titanium molybdenum nitride (Ti₄MoN₄) in I4/m was studied in PBEsol, where its E_f equals -1.65 eV atom⁻¹.
magnesium niobium sulfide (MgNb₂S₄) in Pnnm was studied in r2SCAN, where its E_f equals -1.47 eV atom⁻¹.
the Y-Pt-Cu compound YPt₂Cu in I4/mmm was studied in PBEsol, where its lowest optical-branch frequency at the BZ center (negative for an imaginary mode) equals 97.91 cm-1.
Within HSE06, tantalum scandium niobium carbide (Ta₁₅ScNb₁₄C₁₅) in P31m is found to have a DOS within ~0.4 eV of EF of 0.252 states/eV per atom.